According to DFT-r2SCAN, Ti6Al2O (Fm-3m, cubic) has a density of 4.380 g/cm³, a mean distance to the nearest neighbour of 2.286 Å, a lattice constant a of 8.151 Å and a mean distance from the Al site to its 12 nearest neighbours of 2.883 Å.
At the DFT-PBEsol level, Cs2K2AuCl3 (P4/mmm) shows an energy of formation of -1.48 eV/atom.
According to DFT-HSE06, HfTiSi4C6 (Cm, monoclinic) has a volume of 11.6 Å³/atom.
According to DFT (LDA), hexagonal Be3N2 has a static permittivity of 19.1.
According to r²SCAN+D3(BJ)-ATM, cubic perovskite SrTiO3 (strained +2.25% in shear between [110] and [001]) has an energy relative to the unstrained cell of 2.313 meV/atom and a shear stress of 2.778 GPa.
At the DFT-PBEsol level, AlB2-type HfB2 (P6/mmm, hexagonal) shows a phonon-limited resistivity at 300 K of 4.7 μΩ cm. Experiment gives it a resistivity of 9 μΩ cm (hexagonal).
At the HISS level, CoPdNi4 (P3m1, trigonal) (+2.4% strain applied along the [11-20] axis) (remark: doubtful: the cell isn't fully relaxed) shows a net moment of 1.04 μB/atom.
At the mTASK level, BeHgZn2Te4 (I-4, tetragonal) (remark: doubtful) shows a mean electron mass of 0.21 m_e.
At the DFT-PBEsol level, BaLaNO (R3m) (+1% biaxial strain in the (10-10) plane) shows an energy relative to the unstrained cell of 0.370 meV/atom and a mean in-plane stress, positive in tension of 0.932 GPa.
According to HISS, ZnGa2S2Te2 (C2, monoclinic) has a mean electron mass of 0.26 m_e.
According to DFT-r2SCAN, BAl3P2As2 (Pmm2, orthorhombic) has an energy of formation of -0.41 eV/atom.
According to r²SCAN+D3(BJ)-ATM, 2H-ScCuO2 (-2% strain applied along the [1-100] axis) has a static permittivity of 12.1.